When Co3 Fe3 Ni2 in Pmmm is calculated with DFT-PBEsol, the density of states N(E) averaged over approximately EF ± 0.2 eV is 0.967 states/eV per atom, the spin polarization near EF is -47.16 % and the maximum spin magnetic moment on a single atom is 2.543 Bohr magnetons.
We ran DFT-PBEsol on platinum monogermanide in Pnma (cell parameters taken from NiGe) and found that its density of states N(E) averaged over approximately EF ± 0.2 eV is 0.196 states/eV per atom.
When manganese telluride in P6₃/mmc (6 GPa) is calculated with DFT-PBEsol (remark: doubtful), the density of states N(E) averaged over approximately EF ± 0.2 eV is 0.578 states/eV per atom.
When Ni3Cu3Sn2 in Pm is calculated with DFT (r2SCAN), the density of states N(E) averaged over approximately EF ± 0.2 eV is 0.488 states/eV per atom.
When C2 Re1 in P6₃/mmc (cell parameters taken from ReB₂) is calculated with DFT-PBEsol, the density of states N(E) averaged over approximately EF ± 0.2 eV is 0.591 states/eV per atom, the orientationally averaged unscreened plasma frequency is 8.345 eV, the ħω_p,ab is 7.830 eV, the c-axis Drude plasma frequency is 9.290 eV, the ρ0λ averaged over transport directions is 4.629 10⁻¹⁶ Ω m² and the resistivity–mean free path product in the basal plane is 5.702 10⁻¹⁶ Ω m².
When Ca1 Cd1 Sb2 Zn1 in P3m1 ((0001) in-plane biaxial strain of +2%) is calculated with DFT-PBEsol, the density of states N(E) averaged over approximately EF ± 0.2 eV is 0.057 states/eV per atom, the strain energy Es is 5.407 meV/atom and the mean in-plane stress σ∥ (positive = tensile) is 1.769 GPa.
We ran DFT-PBEsol on Hg1 Y1 in Pm3̄m (remark: doubtful: the average over energy may be far from the value at the Fermi level itself, and can even change the other way) and found that its density of states N(E) averaged over approximately EF ± 0.2 eV is 1.143 states/eV per atom.
We ran DFT-PBEsol on Au1 Bi1 Br6 Cs2 in P4/mmm (1 GPa) (remark: doubtful) and found that its density of states N(E) averaged over approximately EF ± 0.2 eV is 0.149 states/eV per atom.
We ran WC on F1 Li2 in P3̄m1 (cell parameters taken from Ag₂F) and found that its density of states N(E) averaged over approximately EF ± 0.2 eV is 0.146 states/eV per atom.
We ran RPBE on C1 Sn1 W3 in Pm3̄m and found that its density of states N(E) averaged over approximately EF ± 0.2 eV is 0.535 states/eV per atom.
We ran PW91 on WNb3 in P4/mmm (+0.8% biaxial strain in the (100) plane) and found that its density of states N(E) averaged over approximately EF ± 0.2 eV is 1.140 states/eV per atom, its strain energy Es is 0.817 meV/atom and its mean in-plane stress σ∥ (positive = tensile) is 1.034 GPa.
When tantalum disilicide in I4/mmm (cell parameters taken from WSi₂) is calculated with DFT (LDA), the density of states N(E) averaged over approximately EF ± 0.2 eV is 0.267 states/eV per atom and the mean magnitude of the group velocity on the Fermi surface is 7.780 10⁵ m/s.
As measured, unstrained FePd (P4/mmm) has an ordered moment of 2.9 μB (for Fe, neutron diffraction). When iron palladium in P6₃/mmc ((0001) in-plane biaxial strain of -1%) is calculated with DFT-PBE, the density of states N(E) averaged over approximately EF ± 0.2 eV is 0.741 states/eV per atom, the mean magnitude of the group velocity on the Fermi surface is 3.987 10⁵ m/s, the spin polarization near EF is -62.60 % and the maximum spin magnetic moment on a single atom is 2.953 Bohr magnetons.
When sodium in Im3̄m is calculated with AM05, the density of states N(E) averaged over approximately EF ± 0.2 eV is 0.466 states/eV per atom and the mean magnitude of the group velocity on the Fermi surface is 10.57 10⁵ m/s.
When S4 Ta1 Zr1 in P6̄m2 (cell parameters taken from TaMoS₄) is calculated with PBE+D3(BJ), the density of states N(E) averaged over approximately EF ± 0.2 eV is 0.410 states/eV per atom.
We ran DFT (LDA) on a free-standing 2D crystal of ordered HfS₀.₂₅Se₀.₂₅Te₁.₅ and found that its density of states N(E) averaged over approximately EF ± 0.2 eV is 0.216 states/eV per atom.